Calculated properties

With r2SCANh, we obtain for Ba2CaTeO6 (space group Fm-3m) a formation energy of -2.63 eV per atom.

With r²SCAN, we obtain for BiSc₆Se₅ (space group C2/m) a formation energy of -1.62 eV per atom.